Calculated properties

DFT-r2SCAN predicts that Co3Ge (P6_3/mmc) has a calculated density of 9.18 g/cm³, a ΔE vs. competing phases of 117 meV per atom, an atomization energy per atom of 4.45 eV/atom and a density of states at the Fermi energy of 0.86 per eV per atom. r2SCAN+U predicts that Ni2ZrO5 (R-3m) has a calculated density of 5.03 g/cm³ and a ΔE vs. competing phases of 354 meV per atom. DFT-HSE06 predicts that MnBAs2O8 (C2) (remark: the magnetic order is undecided) has a net magnetization of 0.00 μB/atom. DFT-HSE06 predicts that ordered AgThNTe0.5Se0.5 (P4mm) has a B (HSE06) of 78 GPa, a G_HSE06 of 42 GPa and a Young's modulus calculated with HSE06 of 107 GPa. r2SCAN+U gives BaNiTiO4 (Pmc2_1) a calculated density of 5.88 g/cm³ and a ΔE vs. competing phases of 225 meV per atom. r2SCAN+U predicts that V3BO6 (Pnma) has a calculated density of 4.46 g/cm³ and a ΔE vs. competing phases of -3 meV per atom. r2SCAN+rVV10 gives CuSn2Bi3 (Imm2) a calculated electronic band gap of 0.00 eV. DFT-r2SCAN gives CaMnIrO6 (P-31c) a resultant moment per magnetic site with spin orientations relaxed of 0.00 μB. DFT-r2SCAN predicts that ZnGaAlAs2S (P3m1) has a G-modulus of 42 GPa and a Young's modulus E of 107 GPa. DFT-r2SCAN predicts that Cu2RhO2F (P-1) has an E_f of -0.94 eV/atom. r2SCAN+U gives MoReO6 (P4/nmm) a net magnetization of 0.00 μB/atom. DFT-r2SCAN predicts that Cu3VO6 (P-1) has a net magnetization of 0.00 μB/atom.